[DFT (r2SCAN)] NbV₂Al intermetallic (space group #139): D(E) averaged from about 0.4 eV below to about 0.4 eV above E_F = 0.781 states/eV per atom, max. Γ phonon freq. (computed cell) = 358.4 cm⁻¹, formation energy referenced to the P4/mmm phases of V₃Al and Nb₃Al = 55.47 meV/atom
[HSE06+D3(BJ)] NbOCl₂Br (space group #12): theoretical direct band gap = 3.211 eV
[DFT (PBEsol)] PdInNiSn2 (space group P3m1): C33 = 136.4 GPa, C44 = 26.18 GPa, ν_VRH = 0.405, longitudinal wave velocity of the polycrystalline aggregate = 3.829 km/s, shear sound speed (polycrystalline) = 1.528 km/s, θ_D from the mean sound velocity = 191.6 K
[DFT (r2SCAN)] InGa3AlN5 (space group R3m): theoretical direct band gap = 1.166 eV
[r²SCAN+SOC] Ti2Hg (space group I4/mmm): mean atomic volume = 17.9 Å³/atom
[WC] Ta₃Mg intermetallic (space group #123), in the unit cell of Ta₃In: D(E) averaged from about 0.2 eV below to about 0.2 eV above E_F = 0.824 states/eV per atom, Fermi velocity averaged over the Fermi surface = 3.777 10⁵ m/s
[r²SCANh] CdHgSeTe (space group P3m1): mean atomic volume = 32.0 Å³/atom
[LDA (VWN)] TaBSe (space group #166): D(E) averaged from about 0.2 eV below to about 0.2 eV above E_F = 0.198 states/eV per atom
[DFT (LDA)] Al₂NP (space group #160): mean atomic volume = 14.7 Å³/atom
[N12] Cu2CdTiS4 (space group I-42m) (remark: without LO-TO splitting): top zone-centre optical mode = 417 cm⁻¹
[r²SCAN+rVV10] zinc nickel silicide (Zn₂Ni₃Si) (space group #166): ΔE_f = -0.30 eV/atom
[MACE-MPA-0 (machine-learned potential)] W4C3 (space group I4/mmm): lowest optical-branch frequency at the BZ center (negative for an imaginary mode) = 74.51 cm⁻¹
[DFT (PBEsol)] Ba₂Y₂LiAg₃ intermetallic (space group #107), -0.5% [001] uniaxial strain: lowest optical-branch frequency at the BZ center (negative for an imaginary mode) = 45.72 cm⁻¹
[hybrid DFT (HSE06)] Cd2Mg2SeS3 (space group C2): mass density = 3.744 g/cm^3, average distance from each atom to its closest neighbor = 2.491 angstrom, lattice parameter a = 13.04 angstrom, b-axis length = 5.836 angstrom, unit cell dimension c = 5.836 angstrom, β (conventional cell) = 116.4 °
[WC] CsSbCl₆ (caesium hexachloroantimonate) (space group #148), +2.4% biaxial strain parallel to (0001), zero out-of-plane strain: theoretical direct band gap = 2.071 eV
[hybrid DFT (HSE06)] SrYAl₄ intermetallic (space group #216) (remark: without LO-TO splitting): top zone-centre optical mode = 344 cm⁻¹